Task: estimate the PET-MAD-S 1.6 (machine-learned potential) result for tetragonal Cs2WOBrCl4 (space group I4mm).
Answer: volume 31.1 Å³/atom

Task: estimate the DFT-HSE06 result for a sheet of WMoS2Se2 (remark: doubtful).
Answer: electron affinity 3.43 eV

Task: estimate the DFT-HSE06 result for the Sc_Ti defect (site 2 of 2) in orthorhombic BaTiO3 (space group C2221) (site fraction 1/6).
Answer: calculated widest gap near the Fermi level 1.762 eV, calculated gap between filled and empty levels 1.368 eV, net spin moment of the cell 1 μB and largest spin moment on one atom 0.488 μB
In experiments on BaTiO3 (P4mm), the band gap is 3.2 eV (undoped).

Task: estimate the r2SCAN+rVV10 result for Br substituting for S in Cd4STe3 (space group Pmm2) (1 in 4).
Answer: calculated widest gap near the Fermi level 0.890 eV and calculated gap between filled and empty levels 0.000 eV

Q: What does PET-OMat-S+D3(BJ) (machine-learned potential) give for the (100) surface of Cs2CuAuI6 (space group I4/mmm) (8.1 Å film)?
A: The surface energy is 0.18 J/m2.

Task: estimate the MACE-MPA-0 (machine-learned potential) result for the (110) surface of tetragonal HfMoSi4 (space group P4/mmm) (6.8 Å thin film).
Answer: surface energy 1.67 J/m2

Task: estimate the DD-PBE0 result for the Ba_K defect in cubic Cs2KRhF6 (space group Fm-3m) (site fraction 1/4).
Answer: calculated widest gap near the Fermi level 4.543 eV, calculated gap between filled and empty levels 0.000 eV, net spin moment of the cell 1 μB and largest spin moment on one atom 0.282 μB

Task: estimate the DFT-r2SCAN result for the V_Cl^0 defect in a sheet of CoCl3 (32 atoms per supercell) (remark: doubtful).
Answer: ionization energy 6.89 eV

Task: estimate the BLYP result for the Se_S^0 defect (site 5 of 6) in rhombohedral ordered Hg0.25Zn0.75S0.75Se0.25 (space group R3m) (supercell size: 48 atoms, reference: pure elements) (remark: doubtful: it includes the strain energy of another functional's geometry).
Answer: defect formation energy 0.56 eV

Q: What does DFT-r2SCAN give for the Pt_Ga^0 defect (site 2 of 3) in tetragonal Sr2Rh3PtGa4 (space group P-4m2) (30 atoms per supercell)?
A: The mean outward shift of the defect site's first shell of neighbours is 0.115 Å and the largest shift of a host atom is 0.118 Å.

Task: estimate the HISS result for GeS2 (space group Fdd2).
Answer: calculated band gap 4.12 eV
In experiments on GeS2 (amorphous, glass), the optical gap is 3.2 eV (approximate).

Q: What does DFT-r2SCAN give for monoclinic SnPb4Se5S (space group C2/m)?
A: The volume is 29.1 Å³/atom.

Task: estimate the DFT-r2SCAN result for monoclinic Sr6As2PAt3 (space group C2/m).
Answer: transverse speed of sound in a polycrystal 1.910 km/s and elastic Debye temperature 189.2 K

Task: estimate the DFT (LDA) result for trigonal ordered PtSe1.5S0.5 (space group P-3m1).
Answer: density of states within about 0.4 eV of the Fermi level 0.215 states/eV per atom

Task: estimate the DFT-r2SCAN result for the Ru_In defect in tetragonal InBi (space group P4/nmm) (site fraction 1/16) (remark: doubtful: it includes the strain energy of another functional's geometry).
Answer: substitution energy 1.68 eV

Q: What does PET-OMAD-S (machine-learned potential) give for the (010) surface of orthorhombic ordered AgTe0.5SSe0.5 (space group Cmc21) (4.2 Å thin film)?
A: The surface energy is 0.12 J/m2.

Task: estimate the DFT-HSE06 result for monoclinic Cs2WO2F4 (space group C2/m).
Answer: shortest distance between two atoms 1.800 Å

Q: What does r2SCAN+D3(BJ) give for a two-dimensional (2D) nanosheet of trigonal IrNi3Se8 (space group P-3m1) (number of layers: 2)?
A: The density of states within about 0.2 eV of the Fermi level is 0.345 states/eV per atom.

Q: What does mBEEF give for the In_Au defect (site 1 of 2) in tetragonal Au3Ag (space group I4/mmm) (site fraction 1/24)?
A: The density of states within about 0.4 eV of the Fermi level is 0.278 states/eV per atom.

Task: estimate the DFT (LDA) result for the Ti_Be^0 defect in CsCl-type BeTi (64-atom supercell, Be-rich conditions) (remark: doubtful: it includes the strain energy of another functional's geometry).
Answer: defect formation energy 1.53 eV

Task: estimate the DFT-r2SCAN result for the P_Se defect (site 5 of 5) in trigonal Mg3Cd3Se5Te (space group P3m1) (site fraction 1/20).
Answer: substitution energy 3.01 eV

Task: estimate the HSE03 result for the (111) surface of cubic Cu3Si (space group Pm-3m) (8.3 Å thin film).
Answer: density of states within about 0.2 eV of the Fermi level 0.308 states/eV per atom

Task: estimate the vdW-DF3-opt1 result for the (110) surface of tetragonal WRu2Zn (space group P4/mmm) (6.5 Å thin film).
Answer: calculated band gap 0.00 eV

Q: What does optPBE-vdW give for Ga substituting for In (site 2 of 2) in Mg12RhIn3 (space group P4/mmm) (1 in 6) (remark: doubtful: it includes the strain energy of another functional's geometry)?
A: The substitution energy is -0.02 eV.

Task: estimate the DFT-PBEsol result for the Na_Mo defect in tetragonal VMoO5 (space group P4/n) (site fraction 1/4).
Answer: spin polarisation near the Fermi level -26.29 % and largest spin moment on one atom 0.108 μB

Task: estimate the DFT-HSE06 result for the (010) surface of orthorhombic Ga (space group Cmcm) (4.0 Å thin film) (remark: doubtful).
Answer: density of states within about 0.2 eV of the Fermi level 0.637 states/eV per atom

Task: estimate the DFT-r2SCAN result for tetragonal Hf8Co4Cu3Rh (space group I4/mmm).
Answer: energy of formation -0.37 eV/atom

Task: estimate the r2SCAN+SOC result for the (110) surface of TiNb4Mo5 (space group P4/mmm) (9.0 Å film).
Answer: work function 4.51 eV

Task: estimate the DFT-HSE06 result for the Zn_Ni defect (site 4 of 4) in hexagonal Pd3Ni7 (space group P-6m2) (14.3% Zn-doped) (remark: doubtful: the cell isn't fully relaxed).
Answer: density of states within about 0.4 eV of the Fermi level 0.463 states/eV per atom, spin polarisation near the Fermi level -42.15 %, net spin moment of the cell 6.307 μB and largest spin moment on one atom 1.200 μB

Q: What does DFT-HSE06 give for the (0001) surface of trigonal NbW2 (space group P-3m1) (11.0 Å thin film)?
A: The work function is 3.46 eV.

Q: What does DFT-PBEsol give for monoclinic Y3RhPd2In2Sn (space group Cm)?
A: The density of states within about 0.4 eV of the Fermi level is 0.640 states/eV per atom.

Task: estimate the DFT-PBEsol result for rhombohedral Sr4NiS6 (space group R-3c).
Answer: volume 22.8 Å³/atom